Simulation summary

Formula & Symmetry & Case & Theory & Result \\
\hline
CaBi2Pb & P4/mmm & +1% uniaxial strain along [100] & DFT-r2SCAN & unit-cell edge length c 4.624 Å; crystallographic density D$_x$ 8.979 g cm⁻³; average nearest-neighbor distance ⟨d$_{NN}$⟩ 3.448 Å; shortest Bi–X distance (X in the first shell) 3.448 Å; first-shell Bi bond distance (max.) 3.648 Å; mean ε$_{trans}$ -0.399 % \\
Hg2Ga & P-62m & - & DFT-PBEsol & calculated electronic band gap 0.00 eV \\
MgZnO2 & Cm & - & DFT-PBE & shortest Zn–X distance (X in the first shell) 1.994 Å; first-shell Zn bond distance (max.) 2.022 Å \\
Hf$_3$TiSe$_8$ & - & two-dimensional (2D) nanosheet, +1% in-plane uniaxial strain perpendicular to the shortest lattice vector & GLLB-SC & electron effective mass 0.49 m₀ \\
W$_3$MoS$_6$Se$_2$ & #44 & - & GFN1-xTB (tight binding) & G$_{Hill}$ 35.39 GPa; Young's modulus (Voigt–Reuss–Hill average) 88.35 GPa; Poisson's ratio from the Hill-averaged bulk and shear moduli 0.248 \\
VOF (vanadium(III) oxyfluoride) & #166 & - & DFT-r2SCAN & magnetic moment per atom 0.67 μB per atom \\
SnSi3Ge4 & I-42m & - & DFT-PBEsol & volume per atom 22.8 Å3/atom \\
AlPb$_2$TaO$_6$ & #25 & - & DFT-r2SCAN & volume per atom 12.3 Å3/atom \\